Calculated properties

Sc6AsS4 in Cmcm was studied in DFT-r2SCAN, where its mean Bader charge (Sc) equals 1.47 e, its mean Bader charge (As) equals -2.14 e and its mean Bader charge (S) equals -1.67 e.
Within DFT-r2SCAN, GaIn2Ni2 in Immm is found to have a mean Bader charge (Ni) of -0.51 e, a mean Bader charge (In) of 0.43 e and a mean Bader charge (Ga) of 0.15 e.
Within DFT-r2SCAN, Mn2Cu3Sr4O4Se4 in C222 is found to have a mean Bader charge (Sr) of 1.52 e, a mean Bader charge (Cu) of 0.33 e, a mean Bader charge (Mn) of 1.49 e, a mean Bader charge (O) of -1.39 e and a mean Bader charge (Se) of -1.12 e.
Within r²SCAN+rVV10, ZnCaRbCl5 in C2/c is found to have a mean Bader charge (Rb) of 0.88 e, a mean Bader charge (Ca) of 1.60 e, a mean Bader charge (Zn) of 1.19 e and a mean Bader charge (Cl) of -0.73 e.
Within DFT-r2SCAN, GaY8Se4S3 in R-3m is found to have a mean Bader charge (Y) of 1.71 e, a mean Bader charge (Ga) of -2.25 e, a mean Bader charge (Se) of -1.55 e and a mean Bader charge (S) of -1.74 e.
Zn10Mg2Ca in Fmmm was studied in DFT-r2SCAN, where its mean Bader charge (Ca) equals 1.35 e, its mean Bader charge (Mg) equals 1.48 e and its mean Bader charge (Zn) equals -0.43 e.
Zn2RhO4 in P4122 was studied in DFT-r2SCAN, where its mean Bader charge (Zn) equals 1.36 e, its mean Bader charge (Rh) equals 1.61 e and its mean Bader charge (O) equals -1.08 e.
Within DFT-r2SCAN, GaPt3Mg2Ce3 in Amm2 is found to have a mean Bader charge (Ce) of 1.41 e, a mean Bader charge (Mg) of 1.42 e, a mean Bader charge (Pt) of -2.33 e and a mean Bader charge (Ga) of -0.10 e.
C2H6Br2S in P21/c was studied in r²SCAN+rVV10, where its mean Bader charge (C) equals -0.18 e, its mean Bader charge (H) equals 0.10 e, its mean Bader charge (S) equals 0.27 e and its mean Bader charge (Br) equals -0.26 e.
PdHgBaF6 in C2 was studied in DFT-r2SCAN, where its mean Bader charge (Ba) equals 1.78 e, its mean Bader charge (Hg) equals 1.16 e, its mean Bader charge (Pd) equals 1.13 e and its mean Bader charge (F) equals -0.68 e.
Within r²SCAN+rVV10, ordered Sr0.5Ca2.5Sb2 in C2/m is found to have a mean Bader charge (Sr) of 1.38 e, a mean Bader charge (Ca) of 1.39 e and a mean Bader charge (Sb) of -2.08 e.
weberite ScMgNa2F7 was studied in DFT-r2SCAN, where its mean Bader charge (Na) equals 0.92 e, its mean Bader charge (Mg) equals 1.79 e, its mean Bader charge (Sc) equals 2.25 e and its mean Bader charge (F) equals -0.84 e.